Computed values

Hf on Ga's site next to Mg on Ga's site in beta-Ga2O3 in C2/m (charge +1, spin 1/2, on the Ga site with 6 O at a mean 2.00 Å and the Ga site with 6 O at a mean 2.00 Å, about C1 symmetry, nucleus: Ga with 6 O at 1.93 to 2.09 Å, 2.09 Å from the atom with the most spin) was studied in r2SCAN on HSE06 geometries (remark: the isotropic part lacks core polarization; in a test radical the isotropic part was over 25% off the all-electron value), where its isotropic hyperfine parameter a(⁶⁹Ga) equals -42.5 MHz and its axial hyperfine coupling constant b of ⁶⁹Ga (with A∥ = a + 2b) equals -0.60 MHz.
Within PBEsol on HSE06 geometries, the Sc$_\text{Ga}$-V$_\text{Ga}$ complex in alpha-GaN (charge -1, spin 1, about Cs symmetry, nucleus: Ga with 4 N at 1.92 to 1.95 Å, 1.92 Å from the atom with the most spin, mean of 2 alike) (remark: the isotropic part lacks core polarization) is found to have an isotropic hyperfine parameter a(⁶⁹Ga) of -41.8 MHz and an axial hyperfine coupling constant b of ⁶⁹Ga (with A∥ = a + 2b) of 0.69 MHz.
Cr$_\text{Ga}$ in ZB GaAs (charge -1, spin 2, about Cs symmetry, nucleus: Ga with 4 As at 2.44 to 2.47 Å, 3.99 Å from the atom with the most spin, mean of 4 alike) was studied in r2SCAN on HSE06 geometries (remark: the isotropic part lacks core polarization; in a test radical the isotropic part was over 25% off the all-electron value), where its isotropic hyperfine parameter a(⁶⁹Ga) equals 29.5 MHz and its axial hyperfine coupling constant b of ⁶⁹Ga (with A∥ = a + 2b) equals 0.57 MHz.
Within PBEsol on HSE06 geometries, the C$_\text{Al}$-Ga$_\text{Al}$ complex in alpha-Al$_2$O$_3$ (charge 0, spin 1/2, about C1 symmetry, nucleus: Ga with 6 O at 1.79 to 2.23 Å, part of the defect, 3.18 Å from the atom with the most spin) (remark: this charge is never the stable one; the isotropic part lacks core polarization) is found to have an isotropic hyperfine parameter a(⁶⁹Ga) of 115 MHz and an axial hyperfine coupling constant b of ⁶⁹Ga (with A∥ = a + 2b) of 3.94 MHz.
The Cd$_\text{Ga}$-Cd$_\text{Ga}$ complex in zinc blende GaP in F$\bar{4}$3m (charge -1, spin 1/2, about C2v symmetry, nucleus: Ga with 4 P at 2.33 to 2.37 Å, 4.48 Å from the atom with the most spin, mean of 4 alike) was studied in DD-PBE0 on HSE06 geometries (remark: the isotropic part lacks core polarization), where its isotropic hyperfine parameter a(⁶⁹Ga) equals -17.6 MHz and its axial hyperfine coupling constant b of ⁶⁹Ga (with A∥ = a + 2b) equals -0.52 MHz.
Within r2SCAN on HSE06 geometries, the Ga$_\text{Si}$-S$_\text{O}$ complex in alpha-quartz SiO$_2$ in P3$_2$21 (charge 0, spin 1/2, about C1 symmetry, nucleus: Ga with 3 O at 1.76 to 1.79 Å and 1 S at 2.34 Å, part of the defect, 2.34 Å from the atom with the most spin) (remark: the isotropic part lacks core polarization; in a test radical the isotropic part was over 25% off the all-electron value) is found to have an isotropic hyperfine parameter a(⁶⁹Ga) of -44.5 MHz and an axial hyperfine coupling constant b of ⁶⁹Ga (with A∥ = a + 2b) of -2.28 MHz.
Ga on P's site in zinc-blende InP in F-43m (charge 0, spin 1, about C3v symmetry, nucleus: Ga with 4 In at 2.54 to 2.69 Å, part of the defect and with the most spin) was studied in PBEsol on HSE06 geometries (remark: the ground state is unsure; the isotropic part lacks core polarization), where its isotropic hyperfine parameter a(⁶⁹Ga) equals -21.5 MHz and its axial hyperfine coupling constant b of ⁶⁹Ga (with A∥ = a + 2b) equals -36.3 MHz.